DFT results

Sr2Cu3Al in Cm, No. 8 by HSE06 (remark: doubtful: this method may have relaxed the cell to another structure than the given one) → formation energy from the elements -0.06 eV per atom
TiRuCuSn in I-4m2 by OFR2 → formation energy from the elements -0.25 eV per atom